First-principles data

monoclinic HfO2, tin substitutional on hafnium complexed with a sulfur substitutional on oxygen, charge 0, on the O site with 3 Hf at 2.04 to 2.14 Å by r2SCAN -> O Bader charge (one atom, 3.1 Å from the defect center) -1.34 e, Hf Bader charge (one atom, 3.2 Å from the defect center) 2.66 e, Hf Bader charge (one atom, 3.3 Å from the defect center) 2.56 e, O Bader charge (one atom, 3.3 Å from the defect center) -1.35 e, O Bader charge (one atom, 3.4 Å from the defect center) -1.35 e, O Bader charge (one atom, 3.6 Å from the defect center) -1.35 e